| formula | symmetry | system | theory | computed smallest direct gap [eV] |
|---|---|---|---|---|
| ZrSnGeSi3N8 | R3m | -1.2% uniaxial strain along [0001] | PBE0@PBE | 2.982 |
| Ga6P5As | Pmm2 | +1.6% biaxial strain in the (100) plane | PBEsol+D3(BJ) | 1.199 |
| ordered GaP0.75Sb0.25 | Amm2 | on the lattice of Ga4P3As | SCAN | 0.633 |
| ordered In0.25Ga0.75Te | P3m1 | +1% uniaxial strain along [1-100] | HSE06@PBE | 0.714 |
| Ba2InSbSe5 | Cmc2_1 | +1.5% uniaxial strain along [001] | PBE0@PBE | 2.662 |
| Zn2SnSiO6 | R3 | +2.4% biaxial strain in the (0001) plane | AM05 | 2.091 |
| CdPb4Se5 | I-4m2 | - | HSE06 | 1.328 |
| Li3SbS4 | P-43m | - | PBE | 2.659 |